Calculations on a Ga atom (bonded to 4 O at 1.86 to 1.92 Å) in low-density amorphous InGaZnO4 (5.24 g/cm³) (pristine structure from quench run 2) with LAK on r2SCAN geometries (remark: such values missed their lab check; a learned potential made the glass) yield a C_Q(⁷¹Ga) of 25.6 MHz.
Calculations on a Ga atom (bonded to 4 O at 1.83 to 1.87 Å) in Ga2O3 in the amorphous state (pristine structure from quench run 3) with r²SCAN (remark: such values missed their lab check; a learned potential made the glass; the sign means little, as η is near 1) yield a C_Q(⁷¹Ga) of -12.3 MHz and an EFG asymmetry parameter η of 0.91.
Calculations on a Ga atom (bonded to 4 O; 2.67 Å from the defect) at interstitial H (charge -1; as a hydroxyl; nearest metals Zn at 2.2 Å, In at 2.4 Å, In at 2.6 Å, Ga at 2.7 Å and Zn at 3.2 Å) in amorphous In-Ga-Zn oxide (In:Ga:Zn = 4:1:1) with HSE06 on r2SCAN geometries (remark: such values missed their lab check; a learned potential made the glass; the structure isn't a minimum in HSE06; metals trap two of the electrons, and in HSE06 such forms are almost never as stable as charge +1; includes a lasting rearrangement of the glass) yield a C_Q(⁷¹Ga) of -13.0 MHz.
Calculations on a Ga atom (bonded to 4 O at 1.84 to 1.97 Å) in amorphous GaZnO_x (Ga/Zn = 5/1) (pristine structure from quench run 2) with LAK on r2SCAN geometries (remark: such values missed their lab check; a learned potential made the glass; the sign means little, as η is near 1) yield a C_Q(⁷¹Ga) of -21.1 MHz.
With LAK on r2SCAN geometries, we obtain for a Ga atom (bonded to 5 O at 1.82 to 2.07 Å) in amorphous In-Ga-Zn oxide (In:Ga:Zn = 2:2:1) (defect-free, quenched sample 7) (remark: such values missed their lab check; a learned potential made the glass) a C_Q(⁷¹Ga) of -16.7 MHz.
Calculations on a Ga atom (bonded to 4 O; 3.57 Å from the defect) at an O vacancy holding one H (charge -1; as H on metal; the missing O was bonded to 1 Ga and 2 Zn; nearest metals Zn at 1.8 Å, Zn at 2.1 Å, Zn at 2.7 Å, Zn at 2.7 Å and Ga at 2.9 Å) in amorphous GaZnO_x (Ga/Zn = 1/5) with HSE06 on r2SCAN geometries (remark: such values missed their lab check; a learned potential made the glass; metals trap two of the electrons, and in HSE06 such forms are almost never as stable as charge +1) yield a C_Q(⁷¹Ga) of 11.1 MHz.
Calculations on a Ga atom (neighbours O at 1.83, 1.84 and 1.85 Å; H at 1.60 Å; nearest metal Ga at 3.10 Å; 1.6 Å from the defect) at an O vacancy holding two H (charge +2; as one H on metal and a hydroxyl; the missing O was bonded to 2 In and 1 Ga; nearest metals Ga at 1.8 Å, In at 2.2 Å, In at 2.4 Å, Ga at 3.4 Å and Zn at 3.5 Å) in amorphous mixed oxide of indium, gallium and zinc in the atomic proportions 3:1:2 with HSE06 on r2SCAN geometries (remark: such values missed their lab check; a learned potential made the glass) yield a C_Q(⁷¹Ga) of 6.4 MHz and an EFG asymmetry parameter η of 0.64.
With r²SCAN, we obtain for a Ga atom (bonded to 4 O; to 5 O without the defect; 2.57 Å from the defect) at an O vacancy holding two H (charge +2; as one H on metal and a hydroxyl; the missing O was bonded to 1 In and 2 Ga; nearest metals In at 2.0 Å, Ga at 2.2 Å, Ga at 2.2 Å, Ga at 3.2 Å and In at 3.3 Å) in amorphous InGaO_x (In/Ga = 1/1) (remark: such values missed their lab check; a learned potential made the glass; the structure isn't a minimum in HSE06) a C_Q(⁷¹Ga) of 27.9 MHz and an EFG asymmetry parameter η of 0.34.
Calculations on a Ga atom (bonded to 4 O; 2.34 Å from the defect) at interstitial H (charge -1; as a hydroxyl; nearest metals Ga at 2.3 Å, Zn at 2.5 Å, Ga at 2.8 Å, Zn at 2.8 Å and Ga at 2.9 Å) in amorphous mixed oxide of indium, gallium and zinc in the atomic proportions 1:3:2 with HSE06 on r2SCAN geometries (remark: such values missed their lab check; a learned potential made the glass; metals trap two of the electrons, and in HSE06 such forms are almost never as stable as charge +1) yield a C_Q(⁷¹Ga) of 20.8 MHz.
Calculations on a Ga atom (bonded to 5 O; 3.57 Å from the defect) at interstitial H (charge -1; as a hydroxyl; nearest metals Ga at 2.5 Å, Ga at 2.5 Å, Zn at 2.9 Å, Ga at 3.0 Å and Ga at 3.2 Å) in amorphous Ga-Zn oxide (Ga:Zn = 2:1) with HSE06 on r2SCAN geometries (remark: such values missed their lab check; a learned potential made the glass; metals trap two of the electrons, and in HSE06 such forms are almost never as stable as charge +1; includes a lasting rearrangement of the glass) yield a C_Q(⁷¹Ga) of 16.5 MHz.
Calculations on a Ga atom (neighbours O at 1.89, 1.95, 1.96 and 2.00 Å; H at 1.69 Å; nearest metal In at 2.96 Å; 1.69 Å from the defect) at an O vacancy holding two H (charge 0; as two H on metals; the missing O was bonded to 2 In, 1 Ga and 1 Zn; nearest metals Zn at 1.9 Å, In at 2.2 Å, Ga at 2.3 Å, In at 2.6 Å and Zn at 3.1 Å) in amorphous In-Ga-Zn oxide (In:Ga:Zn = 2:1:2) with r²SCAN (remark: such values missed their lab check; a learned potential made the glass; includes a lasting rearrangement of the glass) yield a C_Q(⁷¹Ga) of 20.8 MHz and an EFG asymmetry parameter η of 0.12.
Calculations on a Ga atom (bonded to 4 O at 1.83 to 1.87 Å) in amorphous mixed oxide of indium, gallium and zinc in the atomic proportions 1:2:1 (pristine structure from quench run 1) with r2SCAN with semicore states (remark: such values missed their lab check; a learned potential made the glass) yield a C_Q(⁷¹Ga) of 9.4 MHz.